Computed values

1. BiMgRbCl6 in P312, under 4.5 GPa pressure: r²SCAN volume 26.6 Å³ per atom
2. AlK3F6 in R-3: PBEsol energy relative to the Fm-3m structure -15.18 meV/atom
3. SnReMo2S8 in Pm: r²SCAN (remark: doubtful: it includes the strain energy of another functional's geometry) formation energy -0.52 eV per atom
4. In2Mo2C in P63/mmc: PET-OMAD-S (machine-learned potential) (remark: without LO-TO splitting) highest zone-center phonon 616 cm⁻¹